{"formula": "Ni₂Mn₃V(PO₄)₆", "sg": "P1", "xc": "r²SCAN+U", "bulk modulus [GPa]": 145}
{"formula": "platinum disulphide (PtS₂)", "sg": "R-3m", "xc": "r²SCAN+rVV10", "nearest neighbours (Pt–S) [Å]": 2.39}
{"formula": "YGaNpO₆", "sg": "P-31c", "xc": "r²SCAN shifted to the HSE06 gap", "refractive index at long wavelengths": 2.06, "electronic permittivity": 4.24, "refractive index at 589 nm": 2.11, "birefringence at long wavelengths": 0.110, "birefringence at 589 nm": 0.122, "Abbe number": 27}
{"formula": "Y₂SiTe", "sg": "R-3m", "xc": "r²SCAN+rVV10", "resistivity times mean free path along worst axis [×10⁻¹⁶ Ω m²]": 90.5}
{"formula": "lead nickel tungstate (Pb₂NiWO₆)", "sg": "Fm-3m", "xc": "r²SCAN+U", "distance to the next valence band of its spin [eV]": 0.09}
{"formula": "Sr₂CrUO₆", "sg": "P2₁/c", "xc": "r²SCAN+U", "electrons per atom (filled shells, Cr 3d)": 4.1, "band centre from the valence band top (filled shells, Cr 3d) [eV]": -2.30, "electrons per atom (filled shells, U 6d)": 1.7, "band centre from the valence band top (filled shells, U 6d) [eV]": -4.03, "electrons per atom (filled shells, U 5f)": 2.6, "band centre from the valence band top (filled shells, U 5f) [eV]": -1.65}
{"formula": "K₃Pt₂O₄", "sg": "Cmcm", "xc": "DFT (r2SCAN)", "elastic constant (C11) [GPa]": 87.2, "elastic constant (C12) [GPa]": 21.2, "elastic constant (C13) [GPa]": 21.7, "elastic constant (C22) [GPa]": 64.2, "elastic constant (C23) [GPa]": 35.9, "elastic constant (C33) [GPa]": 88.7}
{"formula": "Zr₆PtP₂", "sg": "P-62m", "xc": "DFT (r2SCAN)", "elastic constant (C11) [GPa]": 232, "elastic constant (C12) [GPa]": 98.4, "elastic constant (C13) [GPa]": 95.3, "elastic constant (C33) [GPa]": 213, "elastic constant (C44) [GPa]": 84.2}
{"formula": "Ti₂NbPt₃", "sg": "Imma", "xc": "DFT (r2SCAN)", "resistivity times mean free path along worst axis [×10⁻¹⁶ Ω m²]": 14.2, "spin polarisation of current [%]": 8}
{"formula": "TlSr₂RuO₆", "sg": "C2/m", "xc": "DFT (r2SCAN)", "sizes of spin moments (with spin-orbit coupling, Ru) [μB]": 1.58}
{"formula": "La₈P₃Se₄F", "sg": "R-3m", "xc": "r²SCAN+rVV10", "permittivity at 633 nm (ε1)": 1.2, "permittivity at 633 nm (ε2)": 1.7}
{"formula": "WFeP₂", "sg": "P6₃/mmc", "xc": "DFT (r2SCAN)", "states at Fermi level with spin-orbit coupling [per eV per atom]": 0.34, "cohesive energy with spin-orbit coupling [eV/atom]": 5.14}
{"formula": "SrMnOSe", "sg": "P2₁/m", "xc": "DFT (r2SCAN)", "mean spins with what they induce (Mn) [μB]": 5}
{"formula": "Ba₄AgTi₃O₁₂", "sg": "Im-3m", "xc": "DFT (r2SCAN)", "nearest neighbours (Ti–O) [Å]": 1.93, "nearest neighbours (Ag–O) [Å]": 2.10, "nearest neighbours (Ba–O) [Å]": 2.85}
{"formula": "HgMnBr4", "sg": "R-3m", "xc": "r²SCAN+U+rVV10", "mean spins with what they induce (Mn) [μB]": 5}
{"formula": "silver bichromate (Ag₂Cr₂O₇)", "sg": "P-1", "xc": "DFT (r2SCAN)", "electron density of states mass [m_e]": 6.0, "effective density of conduction states at 300 K [per cm³]": 3.7e+20, "distance to the next conduction band [eV]": 0.03, "hole mass [m_e]": 5.5, "hole density of states mass [m_e]": 6.5, "effective density of valence states at 300 K [per cm³]": 4.2e+20}
{"formula": "CuCrHfS₄", "sg": "Cm", "xc": "DFT (r2SCAN)", "elastic constant (C46) [GPa]": -0.8}
{"formula": "sulfospurrite (calcium silicosulfate)", "xc": "DFT (r2SCAN)", "elastic constant (C11) [GPa]": 100, "elastic constant (C12) [GPa]": 55.6, "elastic constant (C13) [GPa]": 44.8, "elastic constant (C22) [GPa]": 145, "elastic constant (C23) [GPa]": 69.7, "elastic constant (C33) [GPa]": 154}
{"formula": "PtCuIn4", "sg": "P4/mmm", "xc": "DFT (r2SCAN)", "interband ε2 (3 eV)": 9.3, "interband ε2 (5 eV)": 4.3}
{"formula": "Mn₂GaCr₃S₈", "sg": "R-3m", "xc": "DFT (r2SCAN)", "energy of formation [eV/atom]": -1.0}
{"formula": "Ga3PSe3", "sg": "Pmn21", "xc": "DFT (r2SCAN)", "energy of formation [eV/atom]": -0.6}
{"formula": "AcP₅", "sg": "P2₁/m", "xc": "DFT (r2SCAN)", "electron mass (at 6° from [101]) [m_e]": 0.29, "electron mass (at 2° from [10−1]) [m_e]": 0.64, "electron mass (along b) [m_e]": 0.90}
{"formula": "Y₃PdZn", "sg": "Fmmm", "xc": "DFT (r2SCAN)", "energy of formation [eV/atom]": -0.5}
{"formula": "Tl2Mo7O22", "sg": "C2/c", "xc": "r²SCAN shifted to the HSE06 gap", "onset of direct absorption at 1 per μm [eV]": 3.89, "computed onset above band gap [eV]": 0.16, "onset of direct absorption at 10 per μm [eV]": 4.52, "direct absorption at 589 nm [per μm]": 0.00, "efficiency of an ideal solar cell 0.5 μm thick by direct absorption [%]": 0.1}